| Crystal | Symmetry | Case | Functional | Remark | Result |
|---|---|---|---|---|---|
| the Σ53 (6-41)[11-2] symmetric tilt grain boundary in fcc Al | - | - | r2SCAN meta-GGA | this method missed its lab check | EGB 0.615 J m-2; areal excess volume 0.38 angstrom |
| gas-phase dissociation Cu(NH2)(acac)⁻ → Cu(acac)⁻ + NH2 | - | acac: acetylacetonato | ωB97M-V//ωB97X-D3(BJ) | not checked against measurements; the double hybrid and the other functionals disagree | energy change on dissociation at 0 K 3.59 eV |
| CH3C(CH)N adsorbed on W(110) | - | - | RPBE//rev-vdW-DF2 | the same calculation in rev-vdW-DF2 missed its lab check | reaction energy to form it from the gases CH₄, NH₃ and H₂ 2.15 eV |
| amorphous In-Ga-Zn oxide (In:Ga:Zn = 5:1:3) | - | O atom (bonded to 1 In and 3 Zn; to 2 In and 2 Zn without the defect; 3.04 Å from the defect) at interstitial H (charge -1; as a hydroxyl; nearest metals Zn at 2.4 Å, In at 2.5 Å, In at 2.6 Å, In at 2.9 Å and In at 3.1 Å) | LAK on r²SCAN geometries | such values missed their lab check; a learned potential made the glass; it may ionize in a larger cell; metals trap two of the electrons, and in HSE06 such forms are almost never as stable as charge +1; includes a lasting rearrangement of the glass | ¹⁷O C_Q 2.00 MHz |
| HfZrO₄ | No. 7 | nitrogen atom occupying an oxygen lattice site (N_O), polar orthorhombic phase, Hf and Zr in alternate (001) planes, charge +2, spin 1/2, on the O site with 2 Hf and 1 Zr at a mean 2.11 Å, about C1 symmetry, nucleus: Hf with 6 O at 1.99 to 2.29 Å and 1 N at 2.10 Å, 2.1 Å from the atom with the most spin | HSE06 hybrid DFT | the isotropic part lacks core polarization | ¹⁷⁷Hf Fermi contact hyperfine interaction -15.6 MHz; dipolar ¹⁷⁷Hf hyperfine coupling constant T (A∥ = a_iso + 2T) 1.98 MHz |
| one adsorbed Cu atom at an A-type step (square microfacet) of Cu(111) with an alternating Cu–Co step edge | - | - | transition-state theory on r²SCAN+rVV10 with PBEsol's prefactor | this method missed its lab check on barriers; the added element's arrangement is assumed | periphery-diffusion hopping rate per path along the foot of the step at 25 °C 4.1e+06 s⁻¹; periphery-diffusion hopping rate per path along the foot of the step at 100 °C 6.6e+07 s⁻¹; periphery-diffusion hopping rate per path along the foot of the step at 250 °C 1.5e+09 s⁻¹; periphery-diffusion hopping rate per path along the foot of the step at 400 °C 8.9e+09 s⁻¹ |
| formation of cyclo[CH₂CH₂CH₂CH₂CH]* and H* from cyclo[CH₂CH₂CH₂CH₂CH₂]* on the Ru(101̄5) facet | - | - | harmonic transition-state theory on rev-vdW-DF2 | this method missed its lab check on barriers | log10 of the forward rate constant in s⁻¹ at 200 °C 11.8; log10 of the forward rate constant in s⁻¹ at 300 °C 11.9; log10 of the forward rate constant in s⁻¹ at 400 °C 11.9; base-10 logarithm of the per-site reverse rate constant in s⁻¹ at 300 °C and unit coverages 5.9; reactive sticking coefficient at 300 °C (log10) 0.0 |
| amorphous H₁₂Si₁₀₈ (a-Si:H, 10 at.% H) | - | one H2O molecule, energetically preferred site in one glass model, centered 2.69 Å from the nearest atom of the unperturbed network, closest approach H–H at 1.89 Å | r²SCAN+rVV10 | not checked against measurements; a learned potential made the glass; for the intact gas, which may also react with the glass | solution energy (relative to the free gas, negative if bound) -0.50 eV; zero-point energy correction to the solution energy 0.03 eV |
| Ta(NMe2)5 adsorbed on TiN(111), with a full layer of NH in the places of the next N | - | coverage 0.68 per nm², intact | r²SCAN+rVV10 | an idealized termination | slab deformation energy 0.01 eV; adsorbate strain energy (distortion/interaction analysis) 0.06 eV; interaction term of the adsorption energy, with adsorbate and surface in their deformed geometries -0.91 eV; nonlocal correlation contribution to the adsorption energy (dispersion) -0.73 eV |
| SiMe2(NMe2)2 adsorbed on bare Ti(0001) | - | undissociated, 0.84 molecules/nm² | r²SCAN+rVV10 | the slab's magnetism is unchecked; the slab's magnetism is probably much exaggerated; at best metastable, as a reacted form is lower in r2SCAN+rVV10 | shortest N-Ti bond length between adsorbate and surface 2.38 angstrom; largest adsorption-induced change in Si-N bond length 0.074 angstrom; largest adsorption-induced change in C-N bond length 0.043 angstrom; largest adsorption-induced change in Si-C bond length -0.014 angstrom |
| Mo(110), with half a layer of O in threefold hollows (2×1) | - | surface O atom (bonded to 3 Mo, and to Ga of the adsorbate; 0.2 Å above the adsorbate-free surface's top heavy atom; one of 2 alike) beside reacted GaMe3 (split into C2H6Ga (on O) and CH3 (on Mo)), coverage 0.89 per nm² | r²SCAN+rVV10 | other products may be lower | O-Mo bond length (min) 2.08 angstrom; d_max(O–Mo) 2.18 angstrom; r(O_surf–Ga_ads) 2.02 angstrom |
| F_i in a melt-quenched a-InGaZnO₄ model, dT/dt = -3 K/ps during the quench | - | fluoride site in the -1 state, F–cation distances 2.17 Å (In), 2.23 Å (In), 2.47 Å (Zn), EF at the CB edge, w.r.t. ½F₂ | r2SCAN meta-GGA | a learned potential made the glass; not checked against measurements; one site in one model | energy of formation for charge state -1 -3.02 eV |
| α-cristobalite SiO2(101) with 4.9 single silanols per nm², after adsorbing 0.6 HCl per nm² | - | 1.63 nm² cell | r²SCAN+rVV10 | - | highest occupied state of the slab relative to the vacuum level -8.13 eV; LUMO level of the slab relative to vacuum -1.52 eV |
| F on O's site in amorphous In-Ga oxide (In:Ga = 1:2) | - | at an O site originally bonded to Ga at 1.78 Å, In at 2.05 Å, In at 2.12 Å, Fermi level at the conduction band minimum, against ½F2 and ½O2 | HSE06 (relaxed in HSE06) | a learned potential made the glass; not checked against measurements; one site in one model; includes a lasting rearrangement of the glass | energy of formation for charge state -1 -0.03 eV |
| additional K atom in carbon-doped oxide (SiCOH) with one methyl per Si atom | - | q = +1, EF = Eg/2 above the VBM, average of the lowest-energy sites of all cells | PBEsol on r²SCAN geometries | not checked against measurements; the glass is a bond-switching model | incorporation energy with respect to bulk K -1.25 eV; solution energy with a gas-phase K atom as reference -2.18 eV |
| GaAs | No. 216 | V_As at the (111) CTB (coherent twin boundary), rotation twin, charge state +1, relative to the same bulk site on the lower-energy side of the polar boundary | HSE06 on r²SCAN geometries (VASP) | not checked against measurements; uncertain by about 0.005 eV from the potential step across the fault | E_seg (hexagonal stacking, 1.2 Å from the fault midplane toward the cation face) -0.039 eV; relative defect energy ΔE at a cubic (k) site 2.1 Å from the fault mid-plane towards the anion-polar face -0.045 eV |